{"formula": "α-quartz SiO2(10-10) with 7.6 vicinal silanols per nm²", "case": "band of the O-H stretch of OH bonded to Si (one mode per cell) at the reacting site after the step O-H* + HfCl4 → O-HfCl3* + HCl, 1.3 nm² cell", "xc": "rev-vdW-DF2", "remark": "not checked against measurements; the product may have lower forms", "infrared intensity I⊥ (per cell, field perpendicular to the surface plane) [km/mol]": 39}
{"formula": "Si(110) with adsorbed H covering the rest of the surface", "case": "band of the bend of SiH bonded to Ge and two Si (2 modes per cell) beside the reacting site before the step BH3(g) → BH2* + H* (at two bonded surface atoms (bare Ge and bare Ge)), 1.3 nm² per periodic cell", "xc": "rev-vdW-DF2", "remark": "not checked against measurements", "infrared intensity I⊥ (per cell, field perpendicular to the surface plane) [km/mol]": 1.3}